Task: estimate the r²SCAN+rVV10 result for a gain peak (mostly the antisymmetric deformation of CH3 bonded to C) in the infrared difference spectrum (after less before, reacting groups only, field normal to the surface, 20 cm-1 line width) of the step O-HfCl3* + tBuOH → O-HfCl2(OtBu)* + HCl (earlier: HfCl4 binds at O-H and loses Cl as HCl) on SiO2(101) (α-cristobalite, 4.9 single silanols/nm²) (computational cell 1.6 nm² in area) (remark: such values missed their lab check in r2SCAN+rVV10; the product may have lower forms).
Answer: harmonic wavenumber 1500 cm-1